RbBiMgPdO6 (space group P312, #149) was studied in GGA-PBEsol, where its proportion of the positive thermal expansion contribution cancelled by negative-Grüneisen phonons at room temperature in PBEsol equals 0.0 %.